Computed values

* CdHg2S5SeZn3 (Cm, monoclinic), +3.6% biaxial strain in (001), no Poisson relaxation: r²SCANh+SOC calculated band gap 1.27 eV
* K6O2Te (P-31m, trigonal), at the lattice parameters of K6O2Se: SevenNet-l3i5 (machine-learned potential) (remark: without LO-TO splitting) highest zone-center phonon 310 cm-1